Simulation summary

compound	case	functional	remark	result
clean W(110) surface	surface W atom (bonded to 10 W, and to O of the adsorbate; level with the adsorbate-free surface's top heavy atom; one of 4 alike) beside reacted O2 (split into 2 × O (on W)), surface concentration Γ = 0.88 nm⁻²	PBEsol ΔSCF on r2SCAN+rVV10 geometries	its lab check passed, but had no case like this; other products may be lower	core-level W 4f7/2 binding energy (from the Fermi level, calibrated to one measured line) 31.42 eV; core-level W 4f7/2 binding-energy shift (relative to the substrate's own line) 0.03 eV
monoclinic HfO2(010) between W(110) electrodes	W atom (bonded to 1 O at 2.02 Å and 9 W at 2.59 to 3.29 Å; in the electrode's outer plane) in a stack	LAK ΔSCF on r2SCAN geometries	atoms' shifts narrowly missed their lab check; one small model of the interface	core-level W 4f7/2 binding energy (from the Fermi level, calibrated to one measured line) 31.48 eV; core-level W 4f binding-energy shift (relative to the mean line inside the electrode) 0.40 eV
α-cristobalite SiO2(101) with 4.9 single silanols per nm²	W atom (in F5W; bonded to 5 F, and to O of the surface) of the adsorbed product of the step O-H* + WF6 → O-WF5* + HF, coverage 0.61 per nm²	r2SCAN ΔSCF on r2SCAN+rVV10 geometries	its lab check passed, but had no case like this; its calibration, in a metal, may not carry over; the product may have lower forms; less sure, as electrons probably drifted into a level that the hole pulls down; functionals disagree widely; less sure for a transition metal in a compound	core-level W 4f7/2 binding energy (from the vacuum level of the adsorbate-free surface, calibrated to one measured line) 44.11 eV
bare (-111) surface of monoclinic ZrO2	W atom (in F5W; bonded to 5 F, and to 2 O of the surface) of reacted WF6 (split into F5W (on O and Zr) and F (on Zr)), surface concentration Γ = 0.75 nm⁻²	r2SCAN ΔSCF on r2SCAN+rVV10 geometries	its lab check passed, but had no case like this; its calibration, in a metal, may not carry over; other products may be lower; less sure, as electrons probably drifted into a level that the hole pulls down; functionals disagree widely; less sure for a transition metal in a compound	core-level W 4f7/2 binding energy (from the vacuum level of the adsorbate-free surface, calibrated to one measured line) 41.94 eV
clean α-Al2O3(0001)	W atom (in F4W; bonded to 4 F, and to 3 O of the surface) of reacted WF6 (split into F4W (on Al and O) and 2 × F (on Al)), surface concentration Γ = 0.73 nm⁻²	r2SCAN ΔSCF on r2SCAN+rVV10 geometries	its lab check passed, but had no case like this; its calibration, in a metal, may not carry over; other products may be lower; less sure, as electrons probably drifted into a level that the hole pulls down; functionals disagree widely; less sure for a transition metal in a compound	core-level W 4f7/2 binding energy (from the vacuum level of the adsorbate-free surface, calibrated to one measured line) 42.30 eV
clean Si-Co-Si trilayer-terminated CoSi2(111)	W atom (in C5O5W; bonded to 5 C, and to 2 Si and Co of the surface) of reacted W(CO)6 (split into C5O5W (on Co and Si) and CO (on Co)), surface concentration Γ = 0.91 nm⁻²	r2SCAN ΔSCF on r2SCAN+rVV10 geometries	its lab check passed, but had no case like this; its calibration, in a metal, may not carry over; other products may be lower; less sure for a transition metal in a compound	core-level W 4f7/2 binding energy (from the Fermi level, calibrated to one measured line) 31.38 eV
W(001)/Hf0.5Zr0.5O2/W(001) heterostructure with Hf0.5Zr0.5O2 in the orthorhombic phase	W atom (bonded to 1 O at 2.04 Å and 8 W at 2.60 to 3.27 Å; in the electrode's outer plane that the polarization points towards) in a stack	r2SCAN ΔSCF	atoms' shifts narrowly missed their lab check; one small model of the interface	core-level W 4f7/2 binding energy (from the Fermi level, calibrated to one measured line) 31.25 eV; core-level W 4f binding-energy shift (relative to the mean line inside the electrode) 0.28 eV
InGaZnO4 (amorphous, bare surface)	W atom (bonded to 6 F, and to O of the surface) of intact adsorbed WF6, surface concentration Γ = 0.86 nm⁻²	r2SCAN ΔSCF on r2SCAN+rVV10 geometries	its lab check passed, but had no case like this; one small patch, and a learned potential made the glass; partly dissociated, with a bond stretched by over 18%; its calibration, in a metal, may not carry over; a bond of the surface opens; less sure, as electrons probably drifted into a level that the hole pulls down; functionals disagree widely; less sure for a transition metal in a compound	core-level W 4f7/2 binding energy (from the vacuum level of the adsorbate-free surface, calibrated to one measured line) 43.42 eV